DFT results

According to r2SCAN+rVV10, Li2CoBr2Cl2 (Cmmm, orthorhombic) has a net magnetic moment of 0.00 μB per atom. At the r2SCAN+rVV10 level, cesium strontium chloride (CsSrCl3) (Cmcm, orthorhombic) shows a net magnetic moment of 0.00 μB per atom. At the r2SCAN meta-GGA level, CsRbSe2 (Imm2, orthorhombic) shows a net magnetic moment of 0.00 μB per atom. According to DFT (PBE), CrVO4-type thallic phosphate has a net magnetic moment of 0.00 μB per atom. At the r2SCAN meta-GGA level, lithium orthoantimonate (Li3SbO4) (I4/mmm, tetragonal) shows a net magnetic moment of 0.00 μB per atom. According to DFT (PBE), LaOs2B2 (Fddd, orthorhombic) has a net magnetic moment of 0.00 μB per atom. At the vdW-DF2 level, niobium(IV) oxychloride (NbOCl2) (C2, monoclinic) shows a net magnetic moment of 0.00 μB per atom. At the optB86b-vdW level, caesium tetrachlorogallate (CsGaCl4) (P21/m, monoclinic) shows a net magnetic moment of 0.00 μB per atom. According to r2SCAN+rVV10, MgNi(OH)6 (R3, rhombohedral) has a net magnetic moment of 0.00 μB per atom. According to r2SCAN meta-GGA, Fe7NiN2 (Fm-3m) has a net magnetic moment of 1.95 μB per atom. At the r2SCAN meta-GGA level, HfNi3H4 (Pmc21, orthorhombic) shows a net magnetic moment of 0.00 μB per atom. According to DFT (PBE), Na2FeAlO4 (Pc, monoclinic) has a net magnetic moment of 0.00 μB per atom. At the r2SCAN+rVV10 level, RbAuBr2 (I-42m) shows a net magnetic moment of 0.00 μB per atom. According to r2SCAN meta-GGA, Li3AuSe2 (Ibam, orthorhombic) has a net magnetic moment of 0.00 μB per atom. According to r2SCAN+U, Fe2O3 (P-31c) has a net magnetic moment of 0.00 μB per atom. When Fe2O3 (maghemite (γ)) is measured, the saturation moment per atom is 0.486 μB (0 K). At the r2SCAN+rVV10 level, zinc aluminum telluride (ZnAl2Te4) (Pmm2, orthorhombic) shows a net magnetic moment of 0.00 μB per atom.